First-principles data

InN (indium nitride) (F-43m), +1% [110] uniaxial strain
functional: r2SCAN
theoretical density: 6.805 g cm⁻³
mean distance to the closest neighbouring atom: 2.168 angstrom
distance from nitrogen to the closest atom in its first coordination shell: 2.168 angstrom
largest N–ligand distance in the first coordination shell: 2.171 angstrom
⟨ε<sub>⊥</sub>⟩: -0.324 %
experimental value: unstrained InN (cubic, F-43m): density 6.97 g/cm³ (X-ray)

Ba3Mg5Ge4 (P-43m)
functional: r2SCAN
theoretical density: 3.800 g cm⁻³
mean distance to the closest neighbouring atom: 3.003 angstrom
a: 7.114 angstrom
average distance from Mg to its 4 nearest neighbors: 3.037 angstrom
average distance from Ba to its 4 nearest neighbors: 3.171 angstrom

Cd2SeS (P-4m2), 3 + 3 superlattice
functional: r2SCAN
theoretical density: 5.151 g cm⁻³
mean distance to the closest neighbouring atom: 2.593 angstrom
a: 4.252 angstrom
cell parameter along the c axis: 17.97 angstrom
average distance from S to its 4 nearest neighbors: 2.557 angstrom
average distance from Se to its 4 nearest neighbors: 2.645 angstrom

TaAs (tantalum arsenide) (R3m)
functional: r2SCAN
theoretical density: 12.07 g cm⁻³
mean distance to the closest neighbouring atom: 2.610 angstrom
a: 3.433 angstrom
cell parameter along the c axis: 20.69 angstrom
average nearest-neighbor distance at the 6-coordinate Ta site: 2.627 angstrom

In2GaPSb2 (P-4m2)
functional: r2SCAN
theoretical density: 5.333 g cm⁻³
mean distance to the closest neighbouring atom: 2.643 angstrom
a: 4.378 angstrom
cell parameter along the c axis: 18.65 angstrom
average nearest-neighbor distance at the 4-coordinate P site: 2.606 angstrom

intermetallic Zr<sub>4</sub>RhIn (P4/mmm)
functional: r2SCAN
theoretical density: 7.629 g cm⁻³
mean distance to the closest neighbouring atom: 2.986 angstrom
a: 3.323 angstrom
cell parameter along the c axis: 11.48 angstrom
average distance from the Zr site to its first coordination shell: 3.151 angstrom

ordered SbSe<sub>0.5</sub>S<sub>1.5</sub> (Cm)
functional: r²SCAN+D3(BJ)
theoretical density: 4.508 g cm⁻³
mean distance to the closest neighbouring atom: 2.375 angstrom
a: 10.85 angstrom
unit-cell edge length b: 3.922 angstrom
cell parameter along the c axis: 7.746 angstrom
lattice angle β of the conventional cell: 110.7 deg

Zn4SSe2Te (R3m)
functional: r2SCAN
theoretical density: 6.242 g cm⁻³
mean distance to the closest neighbouring atom: 2.637 angstrom
a: 3.763 angstrom
cell parameter along the c axis: 37.69 angstrom
average nearest-neighbor distance at the 6-coordinate Zn site: 2.684 angstrom